Compound; Symmetry; Case; Functional; Remark; Result; experiment
orthorhombic Cd2SnO4; -; -; optB86b-vdW; -; "calculated largest energy gap near the Fermi level 0.574 eV; calculated occupied-unoccupied gap 0.574 eV"; -
In5GaP5As; No. 25; point defect V_P⁰ (site 1 of 5), 24 atoms per supercell; r2SCAN meta-GGA; -; "calculated largest energy gap near the Fermi level 0.360 eV; calculated occupied-unoccupied gap 0.000 eV"; -
ZnO; R3m; -; DD-r2SCANH; -; "calculated largest energy gap near the Fermi level 3.233 eV; calculated occupied-unoccupied gap 3.233 eV"; ZnO (P63mc): band gap 3.4 eV (0 K)
MgZnO2; No. 10; point defect V_O⁰ (next to 5 Mg and 1 Zn), 32 atoms per supercell; CAM-B3LYP; -; "calculated largest energy gap near the Fermi level 5.255 eV; calculated occupied-unoccupied gap 5.255 eV"; Mg0.5Zn0.5O (alloy): band gap 4.5 eV (film)
WMoS3Se; No. 44; -; HSE06+D3(BJ); -; "calculated largest energy gap near the Fermi level 1.036 eV; calculated occupied-unoccupied gap 1.036 eV"; -
K3CaHP2O8; No. 12; point defect V_Ca⁰, 60 atoms per supercell; MS-B86bl; -; "calculated largest energy gap near the Fermi level 5.799 eV; calculated occupied-unoccupied gap 0.000 eV"; -
Hf3TiO8; P-43m; P substituting for O (3-fold site), 1 in 16; DD-RSH-CAM; -; "calculated largest energy gap near the Fermi level 2.406 eV; calculated occupied-unoccupied gap 2.406 eV; cell spin magnetic moment 1 μ_B; largest local spin magnetic moment μ_spin 0.309 μ_B"; -
stannite Cu2ZnGeSe4; No. 121; point defect Ti_Cu, 1 out of 8; HSE06 hybrid DFT; doubtful: the moment doesn't fit the electron count, so bands are partly filled on this k-mesh; "calculated largest energy gap near the Fermi level 0.304 eV; calculated occupied-unoccupied gap 0.000 eV; cell spin magnetic moment 2.25 μ_B; largest local spin magnetic moment μ_spin 1.448 μ_B"; undoped Cu2ZnGeSe4 (tetragonal): band gap 1.63 eV
Ga3AlNP3; No. 156; point defect Al_Ga⁰ (next to 3 N and 1 P), 32 atoms per supercell; PBEsol0; -; "calculated largest energy gap near the Fermi level 1.058 eV; calculated occupied-unoccupied gap 1.058 eV"; -
Y4Zr3O12; P-1; Hf substituting for Zr (site 2 of 2), 1 in 6; HSE06 hybrid DFT; -; "calculated largest energy gap near the Fermi level 5.903 eV; calculated occupied-unoccupied gap 5.903 eV"; -
InBiO4; No. 13; point defect In_Bi⁰, 24 atoms per supercell; HSE06 hybrid DFT; -; "calculated largest energy gap near the Fermi level 1.614 eV; calculated occupied-unoccupied gap 1.614 eV; cell spin magnetic moment 2 μ_B; largest local spin magnetic moment μ_spin 0.842 μ_B"; -
Sn3GeO5; No. 4; point defect V_O⁰ (site 2 of 5), 36 atoms per supercell; HSE06 hybrid DFT; -; "calculated largest energy gap near the Fermi level 2.116 eV; calculated occupied-unoccupied gap 2.116 eV"; -
MgNi4O8; R-3m; Cl substituting for O (3-fold site), 1 in 16; HSE06 hybrid DFT; not the ground state; "calculated largest energy gap near the Fermi level 0.547 eV; calculated occupied-unoccupied gap 0.000 eV; cell spin magnetic moment 5 μ_B; largest local spin magnetic moment μ_spin 1.719 μ_B"; -
Rb2In2As2O; No. 12; -; DD-r2SCANH; -; "calculated largest energy gap near the Fermi level 1.803 eV; calculated occupied-unoccupied gap 1.803 eV"; -
YZn3N3; No. 194; point defect Si_N (6-fold site), 4.17% Si substitution; HSE06 hybrid DFT; -; "calculated largest energy gap near the Fermi level 0.748 eV; calculated occupied-unoccupied gap 0.000 eV"; -
LiInPb2O6; No. 146; point defect In_Pb⁰ (site 2 of 2), 30 atoms per supercell; r2SCAN meta-GGA; -; "calculated largest energy gap near the Fermi level 0.944 eV; calculated occupied-unoccupied gap 0.000 eV"; -
Pt3PdSe8; -; point defect V_Se⁰ (next to 1 Pd and 2 Pt) in a sheet, 48 atoms per supercell; GGA-PBEsol; -; "calculated largest energy gap near the Fermi level 0.413 eV; calculated occupied-unoccupied gap 0.413 eV"; -
Cd2SnBr6; No. 12; -; PBE0; -; "calculated largest energy gap near the Fermi level 3.796 eV; calculated occupied-unoccupied gap 3.796 eV"; -
Sr2HFCl2; P-4m2; neutral Cl vacancy, 24-atom cell; GGA-PBEsol; -; "calculated largest energy gap near the Fermi level 2.938 eV; calculated occupied-unoccupied gap 0.590 eV"; -
In2GaAs2Sb; No. 6; -; HSE06 hybrid DFT; -; "calculated largest energy gap near the Fermi level 0.310 eV; calculated occupied-unoccupied gap 0.310 eV"; -
Li2ZnGeO4; Pmn21; -; HSE06 hybrid DFT; -; "calculated largest energy gap near the Fermi level 5.043 eV; calculated occupied-unoccupied gap 5.043 eV"; -
tetragonal perovskite SrHfO3; -; point defect Mg_Hf, 1 out of 8; HSE06 hybrid DFT; -; "calculated largest energy gap near the Fermi level 5.175 eV; calculated occupied-unoccupied gap 0.000 eV; cell spin magnetic moment 2 μ_B; largest local spin magnetic moment μ_spin 0.326 μ_B"; undoped SrHfO3 (cubic perovskite, Pm-3m): band gap 6.1 eV
Mg2CdHgTe4; I-4; I substituting for Te, 1 in 16; GGA-PBEsol; -; "calculated largest energy gap near the Fermi level 1.070 eV; calculated occupied-unoccupied gap 0.000 eV"; -
zinc-blende ZnTe; -; point defect Nb_Zn, 1 out of 16; M05-2X; doubtful: the k-mesh, or the interpolation on it, may be too coarse; "calculated largest energy gap near the Fermi level 1.766 eV; calculated occupied-unoccupied gap 1.766 eV"; undoped ZnTe (sphalerite, F-43m): band gap 2.25 eV (at Γ)